DFT results

r2SCAN run on Ag2TaPO6 (P-1) finished: static εr = 12.8
HSE06+D3(BJ) run on trigonal TiSnTe₄ (P3m1), at the lattice parameters of ZrSnTe₄ finished: calculated band gap = 0.00 eV
r2SCAN run on ZrTiZn10 (C2/m) finished: volume per atom = 15.1 Å³/atom
LDA run on orthorhombic ZrMoS₄ (Pmmn) (remark: doubtful: it includes the strain energy of another functional's geometry) finished: formation enthalpy = -1.19 eV atom⁻¹
HSE06 run on tetragonal SrAg₂Ge₂ (I4/mmm) finished: calculated band gap = 0.00 eV
r2SCAN run on tetragonal YInSbAsO₈ (I4̄m2) finished: volume per atom = 13.3 Å³/atom
HISS+SOC run on tetragonal LiSrP (P4/nmm) finished: calculated minimum direct band gap = 1.807 eV, mh* (harmonic average over directions) = 0.387 m0, Hill-averaged shear modulus GH = 35.04 GPa, Young's modulus (Voigt–Reuss–Hill average) = 84.80 GPa, C11 = 104.9 GPa, C12 = 19.82 GPa
PBEsol run on BaNiO3 (P63mc), +1.5% uniaxial strain along [11-20] finished: min. optical phonon freq. at Γ (imag. as negative) = 42.21 cm^-1